With rev-vdW-DF2, we obtain for the band of the antisymmetric C-H stretch of CH3 bonded to Pt (6 modes per cell) at the reacting site after the step Pt(MeCp)Me3 → C9H15Pt* + H* (Pt(MeCp)Me3 dissociates at a C-H bond of the ring's methyl) on bare Ru(0001) (1.0 nm² cell) (remark: not checked against measurements; the product may have lower forms) an IR intensity per cell from the dynamic dipole normal to the surface of 40 km/mol.
With DFT (PBEsol), we obtain for the band of the Si-N stretch of NH2 bonded to Hf and Si (2 modes per cell) at the reacting site after the step N-HfCl(NH2)2* + NH3 → N-Hf(NH2)3* + HCl (earlier: HfCl4 binds at N-H and loses Cl as HCl, then NH3 replaces the grafted group's Cl with NH2, releasing HCl (twice)) on β-Si3N4(0001) with 6.0 NH2 and 6.0 NH per nm² (1.5 nm² cell) (remark: not checked against measurements; the product may have lower forms; less sure, as it couples to atoms that were held) an IR intensity per cell from the dynamic dipole normal to the surface of 8.2 km/mol.
With rev-vdW-DF2, we obtain for the band of the symmetric C-H stretch of CH2 bonded to two C (one mode per cell) at the reacting site after the step Si-H* + Ru(EtCp)(dmpd) → Si-Ru(EtCp)* + Hdmpd (dmpd = 2,4-dimethylpentadienyl) on Si(100)-(2×1), with one H on each dimer atom (1.2 nm² cell) (remark: not checked against measurements; the product may have lower forms) an IR intensity per cell from the dynamic dipole normal to the surface of 15 km/mol.
With r2SCAN+rVV10, we obtain for the band of the skeletal bend at N bonded to two C, Hf and Si (mixed with the skeletal bend at Si bonded to two C, N and O; Hf-O stretch of O bonded to Hf and Si; one mode per cell) at the reacting site after the step O-H* + SiMe2(NMe2)2 → O-SiMe2(NMe2)* + HNMe2 on hydroxylated monoclinic HfO2(-111), with 2.3 terminal OH and 2.3 bridging OH per nm² (1.3 nm² cell) (remark: not checked against measurements; the product may have lower forms) an IR intensity per cell from the dynamic dipole normal to the surface of 0.0 km/mol.
With DFT (PBEsol), we obtain for the band of the symmetric C-H stretch of CH2 bonded to C and Zn (one mode per cell) at the reacting site after the step O-SiMe3* + ZnEt2 → O-ZnEt* + SiMe3Et (earlier: SiMe3(NMe2) binds at O-H and loses NMe2 as HNMe2) on Q³ α-cristobalite SiO₂(101) surface (4.9 SiOH nm⁻²) (1.6 nm² cell) (remark: not checked against measurements; the product may have lower forms) an IR intensity per cell from the dynamic dipole normal to the surface of 2.4 km/mol.
Calculations on the band of the C-C stretch of CH bonded to two C and Co (the lower in wavenumber of 2 such; one mode per cell) at the reacting site after the step CoCp(CO)2 → Co(C5H5)(CO)* + CO* on pristine Mo(110) slab (1.1 nm² cell) with r2SCAN+rVV10 (remark: not checked against measurements; the product may have lower forms) yield an IR intensity per cell from the dynamic dipole normal to the surface of 1.7 km/mol.
Calculations on the band of the Ga-O stretch of OH bonded to Ga (mixed with the bend of OH bonded to two Zn; the lower in wavenumber of 2 such; 2 modes per cell) at the reacting site before the step O-H* + HfCl4 → O-HfCl3* + HCl on a-InGaZnO₄ terminated by OH at an areal density of 6.9 nm⁻² (1.2 nm² cell) with rev-vdW-DF2 (remark: not checked against measurements; one small patch, and a learned potential made the glass) yield an IR intensity per cell from the dynamic dipole normal to the surface of 12 km/mol.
With r2SCAN+rVV10, we obtain for the band of the bend of OH bonded to two Ir (mixed with the skeletal bend at CH bonded to two C and Ru; the lower in wavenumber of 2 such; one mode per cell) at the reacting site after the step Ru(EtCp)2 → C14H17Ru* + H* (Ru(EtCp)2 dissociates at a C-H bond of an ethyl's CH3) on O/Ir(111) at θ = 1/4 ML, fcc hollow sites, (2×2) (1.0 nm² cell) (remark: not checked against measurements; the product may have lower forms) an IR intensity per cell from the dynamic dipole normal to the surface of 0.1 km/mol.
Calculations on the band of the C-C stretch of CH bonded to two C (mixed with the bend of CH bonded to Al and two C; bend of CH bonded to two C and Ru; the 4th highest in wavenumber of 4 such; one mode per cell) at the reacting site after the step RuCp2 → Ru(C5H5)* + C5H5* on pristine Al(111) slab (1.1 nm² cell) with rev-vdW-DF2 (remark: not checked against measurements; the product may have lower forms) yield an IR intensity per cell from the dynamic dipole normal to the surface of 0.0 km/mol.
Calculations on the band of the Ge-S stretch of SH bonded to Ge (2 modes per cell) at the reacting site after the step S-H* + Hf(NMe2)4 → S-Hf(NMe2)3* + HNMe2 on Ge(100)-(2×1):H,SH (one of each per dimer, SH at the same end of every dimer in a row) (1.3 nm² cell) with DFT (PBEsol) (remark: not checked against measurements; the product may have lower forms; rough, from few k-points) yield an in-plane IR intensity per cell (x + y) of 21 km/mol.
Calculations on the band of the C-H stretch of CH bonded to two C and Ru (5 modes per cell) at the reacting site after the step O-H* + RuCp2 → O-Ru(C5H5)* + CpH on hydroxylated α-Al₂O₃(0001) (15.3 bridging OH/nm²) (1.4 nm² cell) with rev-vdW-DF2 (remark: not checked against measurements; the product may have lower forms) yield an IR intensity per cell from the dynamic dipole normal to the surface of 5.6 km/mol.
Calculations on the band of the umbrella of CH3 bonded to Si (3 modes per cell) at the reacting site after the step SiMe3(NMe2) → SiMe3* + NMe2* on bare Cu(111) (0.9 nm² cell) with r2SCAN+rVV10 (remark: not checked against measurements; the product may have lower forms) yield an IR intensity per cell from the dynamic dipole normal to the surface of 1.1 km/mol.